According to r2SCAN+rVV10, rhombohedral GaS (R-3m, No. 166) (+2% biaxial strain in (10-10), no Poisson relaxation) has a direction-averaged hole mass mh (harmonic mean) of 0.605 m0. At the PBEsol+U level, orthorhombic SrCaTiO4 (Cmcm, No. 63) (remark: doubtful) shows a direction-averaged hole mass mh (harmonic mean) of 1.353 m0. According to DFT-LDA, monoclinic C3H9ClPb (P21/m, No. 11) (remark: doubtful) has a direction-averaged hole mass mh (harmonic mean) of 2.647 m0. At the r²SCAN level, rhombohedral MgPb4S5 (R-3m, No. 166) shows a direction-averaged hole mass mh (harmonic mean) of 0.193 m0. At the HISS level, monoclinic UZn2P2O10 (C2/m, No. 12) (remark: doubtful) shows a direction-averaged hole mass mh (harmonic mean) of 2.283 m0. At the r²SCAN level, trigonal LaLuO3 (P3m1, No. 156) shows a direction-averaged hole mass mh (harmonic mean) of 1.230 m0. At the GGA-PBEsol level, AlSiO3 (P-31m) (+1.5% biaxial strain in the (0001) plane) shows a direction-averaged hole mass mh (harmonic mean) of 0.815 m0, an energy relative to the unstrained structure of 5.745 meV atom⁻¹ and a direction-averaged in-plane stress σip (positive for tension) of 5.850 GPa. At the mBJ level, NaBaZnSb (F-43m) (on the lattice of NaBaHgSb) (remark: doubtful) shows a direction-averaged hole mass mh (harmonic mean) of 0.535 m0. At the LAK level, rhombohedral SrSnZr2O6 (R3, No. 146) (under 4 GPa pressure) shows a direction-averaged hole mass mh (harmonic mean) of 2.202 m0. According to mBEEF, monoclinic Na2AlScTe4 (P2/m, No. 10) has a direction-averaged hole mass mh (harmonic mean) of 0.337 m0. At the GGA-PBEsol level, monoclinic BaAl2ZrO6 (P21/c, No. 14) (under 2.5 GPa pressure) shows a direction-averaged hole mass mh (harmonic mean) of 1.405 m0. According to r2SCAN+D3(BJ), tetragonal CaTiO3 (I4/mcm) (+0.75% uniaxial strain along [110]) (remark: doubtful) has a direction-averaged hole mass mh (harmonic mean) of 1.944 m0. At the GLLB-SC level, monoclinic I2Br (C2, No. 5) (uniaxial [100] strain of -0.5%) (remark: doubtful) shows a direction-averaged hole mass mh (harmonic mean) of 1.023 m0. According to rev-vdW-DF2, orthorhombic CrFCl2 (Immm, No. 71) (under biaxial strain of -1% in the (001) plane) has a direction-averaged hole mass mh (harmonic mean) of 3.289 m0, a largest atomic spin magnetic moment of 2.815 μB, an energy relative to the unstrained structure of 2.281 meV atom⁻¹ and a direction-averaged in-plane stress σip (positive for tension) of -1.759 GPa. At the mBEEF level, C6H14O5 (C2) (remark: doubtful) shows a direction-averaged hole mass mh (harmonic mean) of 2.551 m0. At the r²SCAN level, trigonal Ca2SeF2 (P-3m1, No. 164) (constrained to the Ca2SF2 lattice) (remark: doubtful) shows a direction-averaged hole mass mh (harmonic mean) of 0.875 m0.